Simulation summary

MgCr4S8 [R-3m], Fe substituting for Cr (site 2 of 2), 1 in 8 by r²SCAN -> unit-cell parameter a 6.977 Å
MgRh4ZnGa2 [P4/mmm] by r²SCAN -> unit-cell parameter a 4.252 Å, lattice parameter c 6.015 Å
Ba2Mg3AlGe4 [P-4m2], As substituting for Ge (site 1 of 3), 25% As by r²SCAN -> unit-cell parameter a 4.755 Å, lattice parameter c 10.77 Å, ⟨d⟩ from the doped site to its 4 NNs 2.695 Å, per-atom volume change ΔV/V0 0.727 %
ZnBe2Se3 [Cc], arsenic substitutional on selenium (AsSe) (site 1 of 3), substitution level 1/18 by r²SCAN -> unit-cell parameter a 6.545 Å, length of lattice vector b 11.35 Å, lattice parameter c 6.478 Å, ⟨d⟩ from the doped site to its 4 NNs 2.322 Å, per-atom volume change ΔV/V0 0.067 %
BeAs2 [C2/c], phosphorus substitutional on arsenic (PAs) (site 2 of 5), substitution level 1/16 by r²SCAN -> unit-cell parameter a 10.66 Å, length of lattice vector b 10.66 Å, lattice parameter c 8.331 Å, ⟨d⟩ from the doped site to its 4 NNs 2.276 Å, per-atom volume change ΔV/V0 -1.085 %
Tl2YAcSe4 [P2/m] by r²SCAN -> unit-cell parameter a 7.584 Å, length of lattice vector b 4.367 Å, lattice parameter c 8.107 Å
Cd4SSe2Te [Amm2], indium substitutional on cadmium (InCd) (next to 2 S and 2 Se), 6.25% In-doped by r²SCAN -> unit-cell parameter a 4.387 Å, length of lattice vector b 8.770 Å, lattice parameter c 12.40 Å, ⟨d⟩ from the doped site to its 4 NNs 2.708 Å, per-atom volume change ΔV/V0 1.014 %
stannite CdAg2GeSe4 by r²SCAN -> unit-cell parameter a 5.892 Å, lattice parameter c 12.19 Å
V4MoAl [P4/mmm], Zn substituting for Al, 1 in 4 by r²SCAN -> unit-cell parameter a 3.074 Å, lattice parameter c 8.809 Å, ⟨d⟩ from the doped site to its 14 NNs 2.801 Å, per-atom volume change ΔV/V0 -0.386 %
GaZrSe [P4/nmm], iodine substitutional on selenium (ISe), substitution level 1/8 by r²SCAN -> unit-cell parameter a 3.704 Å, lattice parameter c 8.661 Å, ⟨d⟩ from the doped site to its 5 NNs 2.935 Å, per-atom volume change ΔV/V0 2.134 %
MgSnP2O8 [C2/m] by r²SCAN -> unit-cell parameter a 7.908 Å, length of lattice vector b 5.261 Å, lattice parameter c 6.537 Å, density 4.066 g/cm3, mean NN distance 1.603 Å, average distance between Mg and its 6 nearest neighbours 2.119 Å
tetragonal AlPt3 [P4/mbm], sodium substitutional on platinum (NaPt) (site 3 of 3), substitution level 1/24 by r²SCAN -> unit-cell parameter a 5.471 Å, lattice parameter c 7.925 Å, per-atom volume change ΔV/V0 0.543 %